{"formula": "P63/mmc Cd(10-10) on P63/mmc YCuO2(10-10), fit 2", "xc": "r2SCAN+rVV10", "shortest distance across [Å]": 2.33, "interface dipole [eV]": 0.639}
{"formula": "cubic Au(111)/tetragonal CaMoO4(101) interface, lattice match 2", "xc": "r2SCAN+rVV10", "shortest distance across [Å]": 2.52, "interface dipole [eV]": 0.831}
{"formula": "cubic TiW(111) [bcc (111)]/hexagonal SrAgP(0001) interface", "xc": "r2SCAN+rVV10", "shortest distance across [Å]": 2.50, "interface dipole [eV]": -1.18}
{"formula": "cubic Al(110)/monoclinic Zn3Mo2O9(001) interface", "xc": "r2SCAN+rVV10", "shortest distance across [Å]": 1.82, "interface dipole [eV]": 0.153}
{"formula": "cubic Cu(100)/cubic TbN(100) interface", "xc": "r2SCAN+rVV10", "shortest distance across [Å]": 2.05, "interface dipole [eV]": 1.78}
{"formula": "orthorhombic AuSn4(010)/cubic YNiSb(110) interface, lattice match 2", "xc": "r2SCAN+rVV10", "shortest distance across [Å]": 2.48, "interface dipole [eV]": 0.625}
{"formula": "Fm-3m NbN(100) on Fm-3m BaO(100)", "xc": "r2SCAN+rVV10", "shortest distance across [Å]": 2.02, "interface dipole [eV]": 2.43}
{"formula": "Im-3m Li(100) on I4/mmm Sr4As2O(001)", "xc": "r2SCAN+rVV10", "shortest distance across [Å]": 2.86, "interface dipole [eV]": 1.21}
{"formula": "Im-3m V(100) on Pnma SrZrO3(010)", "xc": "r2SCAN+rVV10", "shortest distance across [Å]": 1.95, "interface dipole [eV]": 1.20}
{"formula": "orthorhombic Ag2SO4(001)/cubic Si(111) interface", "xc": "r2SCAN+rVV10", "shortest distance across [Å]": 1.74}
{"formula": "rhombohedral MgAl2Se4(0001)/cubic C(111) interface", "xc": "r2SCAN+rVV10", "shortest distance across [Å]": 2.03}
{"formula": "hexagonal C(0001)/trigonal AlPO4(0001) interface", "xc": "r2SCAN+rVV10", "shortest distance across [Å]": 3.07, "interface dipole [eV]": -0.0809}
{"formula": "cubic TiTc(111)/tetragonal Ba4As2O(001) interface", "xc": "r2SCAN+rVV10", "shortest distance across [Å]": 2.50, "interface dipole [eV]": 1.99}
{"formula": "cubic Ca(100)/cubic MgO(100) interface, lattice match 2", "xc": "r2SCAN+rVV10", "shortest distance across [Å]": 2.51, "interface dipole [eV]": 1.21}
{"formula": "P63/mmc Co(10-10) on Fm-3m MnS(100)", "xc": "r2SCAN+rVV10", "shortest distance across [Å]": 2.38, "interface dipole [eV]": 1.33}
{"formula": "tetragonal Pd4Se(100)/cubic LaAlO3(110) interface", "xc": "r2SCAN+rVV10", "shortest distance across [Å]": 2.11, "interface dipole [eV]": 0.704}